Calculated properties

With r2SCAN, we obtain for a Zn atom (bonded to 4 O; 3.85 Å from the defect) at an O vacancy (charge 0; the missing O was bonded to 4 In; nearest metals In at 1.7 Å, In at 2.4 Å, In at 2.5 Å, In at 2.8 Å and Zn at 3.7 Å) in amorphous indium zinc oxide with an atomic In:Zn ratio of 2:1 (remark: not checked against measurements; a learned potential made the glass; includes a lasting rearrangement of the glass; with the core hole its sign may differ) a ΔEB(Zn 1s, initial state) with respect to the pristine-film Zn average of -0.41 eV and an initial-state chemical shift of the Zn 1s XPS binding energy from the same atom's defect-free value of 0.06 eV.
With r2SCAN, we obtain for a Zn atom (neighbours O at 1.84, 1.87 and 1.93 Å; nearest metal Zn at 3.01 Å; 2.29 Å from the defect) at an O vacancy (charge +2; the missing O was bonded to 4 Zn; nearest metals Zn at 2.0 Å, Zn at 2.1 Å, Zn at 2.1 Å, Zn at 2.3 Å and Ga at 3.3 Å) in amorphous In-Ga-Zn oxide (In:Ga:Zn = 5:1:6) (remark: not checked against measurements; a learned potential made the glass; without the cell's charged background, about 0.2 eV higher per unit of positive charge; with the core hole its sign may differ) a ΔEB(Zn 1s, initial state) with respect to the pristine-film Zn average of 1.33 eV and an initial-state chemical shift of the Zn 1s XPS binding energy from the same atom's defect-free value of 1.28 eV.